DFT results

formula  symmetry  system  theory  remark  highest optical phonon frequency at Γ [cm⁻¹]
Cd6TeS5  P31m  -  r²SCAN  without LO-TO splitting  289
tetragonal Mo8Co  I4/mmm, tetragonal  -  PBEsol  without LO-TO splitting  246
NiMoF6  R-3  -  MACE-MPA-0 (machine-learned potential)  without LO-TO splitting  584
tetragonal RuPt  P4/mmm, tetragonal  shear strain of +2.25% between the [001] and [100] directions  vdW-DF-C09  without LO-TO splitting  214